Simulation summary

When CaAg2SeTe (P3m1, no. 156) is calculated with r2SCAN, the E_f is -0.9 eV per atom.
We ran HSE06 on In2Ga2As3Sb (Amm2) and found that its E_f is -0.3 eV per atom.
When RuCuNiAl3 (P3m1, no. 156) is calculated with HSE06 (remark: doubtful: it includes the strain energy of another functional's geometry), the E_f is -0.6 eV per atom.
We ran r2SCAN on Au4Cu (I4/mmm, no. 139) and found that its E_f is 0.0 eV per atom.
When Li2InAlSe2S2 (C2) is calculated with PET-MAD-S 1.6 (machine-learned potential), the E_f is -1.2 eV per atom.
When LaPtZnAl2 (I4mm, no. 107) is calculated with AM05+SOC (remark: doubtful: it includes the strain energy of another functional's geometry), the E_f is -0.7 eV per atom.
We ran vdW-DF2 on K2V2Br5Cl (Amm2, no. 38) (remark: not the ground state) and found that its E_f is -1.5 eV per atom.
We ran r2SCAN on Ba2Al3Ge (P-6m2, no. 187) and found that its E_f is -0.4 eV per atom.
When PbCdSn2Se4 (Pmmm, no. 47) is calculated with PBEsol, the E_f is -0.5 eV per atom.
We ran r2SCAN+SOC on InGaSeS (Pm, no. 6) and found that its E_f is -0.6 eV per atom.
When AgNbSe3 (Cmcm, no. 63) is calculated with TPSS (remark: doubtful: it includes the strain energy of another functional's geometry), the E_f is -0.6 eV per atom.
We ran PET-OMat-S (machine-learned potential) on ZnPd2In (Fm-3m, no. 225) and found that its E_f is -0.5 eV per atom.
We ran PBEsol on Rh2PtIn (P4/mmm, no. 123) and found that its E_f is -0.2 eV per atom.
When Al3NPAs (P3m1) is calculated with MACE-MPA-0 (machine-learned potential), the E_f is -0.6 eV per atom.
We ran BLYP on TaNSe (C2/m, no. 12) (remark: doubtful: it includes the strain energy of another functional's geometry) and found that its E_f is -0.8 eV per atom.
When ordered Ga0.2Al0.8As (I-4m2, no. 119) is calculated with MACE-MPA-0 (machine-learned potential), the E_f is -0.5 eV per atom.